{"compound": "pristine NiSi(010) in the Pnma setting with b as the smallest lattice parameter", "system": "surface Si atom (bonded to 4 Ni and Si, and to O of the adsorbate; 0.2 Å above the adsorbate-free surface's top heavy atom; one of 3 alike) beside intact adsorbed RuO4, coverage 0.89 per nm²", "method": "r²SCAN ΔSCF on r²SCAN+rVV10 geometries", "remark": "its lab check passed, but had no case like this; the thin slab distorts; the surface is metastable, as it has a lower form; partly dissociated, with a bond stretched by over 18%; at best metastable, as a reacted form is lower", "Fermi-referenced Si 2p3/2 XPS binding energy calibrated to a single measured peak [eV]": 99.67, "binding energy offset of the silicon 2p3/2 photoemission peak from the substrate's own peak [eV]": 0.10, "initial-state contribution to the Si 2p3/2 core-level shift relative to the substrate peak [eV]": -0.29, "final-state (screening) contribution to the Si 2p3/2 binding energy shift from the substrate line [eV]": 0.39}
{"compound": "bare Si(100), with buckled dimers (p(2×2))", "system": "surface Si atom (bonded to 3 Si, and to O of the adsorbate; 0.5 Å below the adsorbate-free surface's top heavy atom) beside intact adsorbed Cr(CO)6, coverage 0.85 per nm²", "method": "HSE06 ΔSCF on r²SCAN+rVV10 geometries", "remark": "its lab check passed, but had no case like this", "Si 2p3/2 BE (vs. E_vac of the adsorbate-free surface, one-point calibration to experiment) [eV]": 105.02, "binding energy offset of the silicon 2p3/2 photoemission peak from the substrate's own peak [eV]": 0.72}
{"compound": "bare β-Si3N4(0001)", "system": "surface Si atom (bonded to H and 3 N; 0.2 Å below the adsorbate-free surface's top heavy atom) beside reacted EtSH (split into C2H5S (on N and Si) and H (on Si)), coverage 0.67 per nm²", "method": "r²SCAN ΔSCF on r²SCAN+rVV10 geometries", "remark": "its lab check passed, but had no case like this; the surface is metastable, as it has a lower form; other products may be lower", "Si 2p3/2 BE (vs. E_vac of the adsorbate-free surface, one-point calibration to experiment) [eV]": 107.31, "binding energy offset of the silicon 2p3/2 photoemission peak from the substrate's own peak [eV]": 0.50, "initial-state contribution to the Si 2p3/2 core-level shift relative to the substrate peak [eV]": 0.40, "final-state (screening) contribution to the Si 2p3/2 binding energy shift from the substrate line [eV]": 0.10}
{"compound": "amorphous SiO2 surface with OH at an areal density of 4.1 nm⁻²", "system": "Si atom (in C2H8NOSi; bonded to H, O and N, and to O of the surface) of the adsorbed product of the step O-SiH(NMe2)2* + H2O → O-SiH(NMe2)(OH)* + HNMe2 (earlier: SiH(NMe2)3 binds at O-H and loses NMe2 as HNMe2), coverage 0.69 per nm²", "method": "PBEsol ΔSCF on r²SCAN+rVV10 geometries", "remark": "its lab check passed, but had no case like this; one small patch, and a learned potential made the glass; the surface is metastable, as it has a lower form; the product may have lower forms", "Si 2p3/2 BE (vs. E_vac of the adsorbate-free surface, one-point calibration to experiment) [eV]": 107.36, "binding energy offset of the silicon 2p3/2 photoemission peak from the substrate's own peak [eV]": -1.23}